First-principles data

We ran DFT (PBEsol) on Pd<sub>2</sub>InAl (space group P4/mmm, #123) and found that its compression modulus is 148 GPa.

When Mg2Cd2Hg2Te5S (space group C2) is calculated with DFT (r2SCAN), the polycrystalline longitudinal elastic wave velocity v<sub>l</sub> is 3.278 km/s, the polycrystalline shear wave velocity is 1.593 km/s and the Debye temperature from elastic wave velocities is 166.5 K.

We ran hybrid DFT (HSE06) on Be2Zn2TeSe3 (space group C2) and found that its ρ<sub>calc</sub> is 5.030 g/cm³, its avg. NN distance r<sub>NN</sub> is 2.325 angstrom, its cell length a is 12.22 angstrom, its cell parameter along the b axis is 5.561 angstrom, its lattice constant c is 5.571 angstrom and its interaxial angle β in the conventional cell is 116.5 °.

When MnIrPtAl (space group F-43m) is calculated with hybrid DFT (HSE06), the computed energy band gap is 0.00 eV.

When TiRu2Ge (space group Fm-3m) (+1.8% shear strain between [110] and [001]) is calculated with hybrid DFT (HSE06) (remark: without LO-TO splitting), the highest Γ-point phonon frequency is 271 cm^-1.

When Sr3Bi2Se6 (space group R-3m) (-0.5% uniaxial strain along [1-100]) is calculated with r2SCAN+D3(BJ), the lowest zone-centre optic mode frequency (negative when imaginary) is 22.83 cm^-1.

When Rb<sub>2</sub>AuCuSe<sub>2</sub> (space group C2/m, #12) (-2% uniaxial strain parallel to [001]) is calculated with r2SCAN+D3(BJ)-ATM+SOC, the atomic volume is 33.0 A^3/atom.

When Sc<sub>4</sub>PdAg (space group Cmmm, #65) is calculated with DFT (PBEsol), the atomic volume is 20.4 A^3/atom.